1. WRh (P4/mmm): r2SCAN formation energy -0.2 eV atom⁻¹
2. CePaCo2P2 (P-3m1): r2SCAN formation energy -1.1 eV atom⁻¹
3. Cu<sub>2</sub>Zn<sub>6</sub>Al (C2/m, no. 12): r2SCAN formation energy 0.0 eV atom⁻¹
4. Ag<sub>2</sub>CdCl<sub>4</sub> (I-42m, no. 121): r2SCAN+rVV10 formation energy -0.9 eV atom⁻¹
5. K8OI3Br3 (R-3m): r2SCAN+rVV10 formation energy -1.7 eV atom⁻¹
6. Ra<sub>3</sub>CaAm<sub>2</sub>O<sub>9</sub> (P-3m1, no. 164): r2SCAN formation energy -2.9 eV atom⁻¹
7. C<sub>2</sub>H<sub>14</sub>B<sub>2</sub>N<sub>2</sub> (P2<sub>1</sub>/c, no. 14): r2SCAN+rVV10 formation energy -0.3 eV atom⁻¹
8. La3YNi8 (R3m): r2SCAN formation energy -0.3 eV atom⁻¹
9. CaMgAl (Pmmn, no. 59): r2SCAN formation energy -0.2 eV atom⁻¹
10. Ta<sub>3</sub>V<sub>3</sub>Sn<sub>2</sub> (Pmm2, no. 25): r2SCAN formation energy -0.1 eV atom⁻¹
11. Ba2I3Br (C2/m): r2SCAN+rVV10 formation energy -2.2 eV atom⁻¹
12. Tutton salt Tl<sub>2</sub>Mg(SO<sub>4</sub>)<sub>2</sub>·6H<sub>2</sub>O: r2SCAN formation energy -1.3 eV atom⁻¹
13. FeVTe<sub>3</sub> (P2<sub>1</sub>/m, no. 11): r2SCAN+rVV10 formation energy -0.3 eV atom⁻¹
14. Fe<sub>7</sub>Ge<sub>4</sub> (Cmcm, no. 63): r2SCAN formation energy 0.0 eV atom⁻¹
15. La<sub>6</sub>Rh<sub>3</sub>Pt (P2<sub>1</sub>/m, no. 11): r2SCAN formation energy -0.8 eV atom⁻¹
16. PrCo2In (Pmma, No. 51): r2SCAN formation energy -0.2 eV atom⁻¹
17. CsLaSe<sub>4</sub> (P4/nbm, no. 125): r2SCAN+rVV10 formation energy -1.4 eV atom⁻¹
18. K2NaMoO4 (I-4): r2SCAN+U formation energy -2.0 eV atom⁻¹
19. VPd<sub>4</sub>Pt (P2/m, no. 10): r2SCAN formation energy -0.2 eV atom⁻¹
20. Na<sub>3</sub>Nd<sub>2</sub>ErS<sub>6</sub> (C2/m, no. 12): r2SCAN formation energy -2.1 eV atom⁻¹
21. Sc<sub>4</sub>Fe<sub>2</sub>Ga<sub>5</sub> (P2/m, no. 10): r2SCAN formation energy -0.4 eV atom⁻¹
22. Li3Cu2FeO6 (C2/m): r2SCAN+U formation energy -1.5 eV atom⁻¹
23. Au<sub>2</sub>Sb (C2/m, no. 12): r2SCAN formation energy 0.0 eV atom⁻¹
24. Cs<sub>2</sub>Ag<sub>2</sub>HfTe<sub>4</sub> (C222, no. 21): r2SCAN+rVV10 formation energy -0.9 eV atom⁻¹